Computed values

the reaction Ru(chd)(CO)3* → Ru(CO)3* + chd* on Ru(0001) precovered with 10.1 H per nm² (1.59 nm² cell, chd: 1,3-cyclohexadiene) was studied in harmonic transition-state theory on rev-vdW-DF2 (remark: this method missed its lab check on clean surfaces' barriers; the barrier may be too high, as the path starts above the reactants' lowest state; the search may have missed a lower arrangement of the layer; only an estimate, as no saddle converged; may be too fast, as any rise to the separated fragments isn't counted), where its log10 k_fwd (s⁻¹) at 200 °C equals -0.7, its log10 k_fwd (s⁻¹) at 300 °C equals 1.9, its log10 k_fwd (s⁻¹) at 400 °C equals 3.7 and its log10 of the reactive uptake coefficient at 300 °C, excluding site blocking by the layer equals 0.0.

the bimolecular surface reaction of N(CH3)2 and HCOOH adsorbates to HN(CH3)2 and HCOO adsorbates on the (110) face of molybdenum was studied in harmonic transition-state theory on rev-vdW-DF2 (remark: this method missed its lab check on barriers), where its log10 of the forward rate constant in s⁻¹ at 200 °C, per site at unit coverages equals 5.9, its log10 of the forward rate constant in s⁻¹ at 300 °C, per site at unit coverages equals 7.2, its log10 of the forward rate constant in s⁻¹ at 400 °C, per site at unit coverages equals 8.1 and its log10 kb (s⁻¹ per site, unit coverages) at 300 °C equals 4.0.

the reaction cyclo[CCH2CH2CHCHCHCH2CH]* + O* → cyclo[CCCH2CH2CHCHCHCH2]* + OH* on Rh(211) was studied in harmonic transition-state theory on r2SCAN+rVV10//rev-vdW-DF2 (remark: the same calculation in rev-vdW-DF2 missed its lab check on barriers; the slab's lower magnetic state isn't used), where its log10 of the forward rate constant in s⁻¹ at 200 °C, per site at unit coverages equals 4.6, its log10 of the forward rate constant in s⁻¹ at 300 °C, per site at unit coverages equals 6.1, its log10 of the forward rate constant in s⁻¹ at 400 °C, per site at unit coverages equals 7.1 and its log10 kb (s⁻¹ per site, unit coverages) at 300 °C equals -2.0.

the reaction [CH3][N]1[SiH]2[N]([CH3])[C]12[CH3]* → cyclo[C(CH3)(NCH3)N(CH3)SiH]* on Ir(111) was studied in harmonic transition-state theory on optB88-vdW//rev-vdW-DF2 (remark: the same calculation in rev-vdW-DF2 missed its lab check on barriers; a pose with a barely broken bond is lower; it probably has a faster way to split; further bonds break past the saddle), where its log10 k_fwd (s⁻¹) at 200 °C equals 8.3, its log10 k_fwd (s⁻¹) at 300 °C equals 9.2 and its log10 k_fwd (s⁻¹) at 400 °C equals 9.7.